First-principles data

formula, space group, system, method, result
Cs3AgCu2Te2S, Cmcm, Ni on Cu's site, "the study of a defect (r2SCAN, against HSE06's band edges)", "E_form (mid-gap Fermi level, growth conditions favoring the defect) 0.78 eV"
rhombohedral NiAl₂Te₄, R3̄m, -, r2SCAN+rVV10, sliding barrier ΔE_slide 1.31 meV/Å^2; energy barrier for interlayer sliding at the more resistant gap if two exist 1.31 meV/Å^2
orthorhombic B₃As₂P, Cmc2₁, -, r²SCAN, mean atomic volume 13.0 A^3/atom
scheelite-type HfGeO₄, -, -, r²SCAN, enthalpy of formation -2.83 eV atom⁻¹
orthorhombic LiBa₃BiTe₂, Cmce, (001) surface plane, r2SCAN+rVV10, surface energy γ 0.40 J/m²
Fe3CoAlSi3, R3, (01-12) surface, r²SCAN, surface energy γ 2.19 J/m²
rhombohedral Na₂Hf₅N₆, R3̄m, -, r²SCAN, mass density 9.73 g/cm3; ΔE vs. competing phases 44 meV atom⁻¹; atomization energy per atom 6.43 eV atom⁻¹; density of states at the Fermi energy 0.23 per eV per atom
CO2, I-42d, -, HSE, calculated minimum vertical gap between the valence and conduction bands 10.27 eV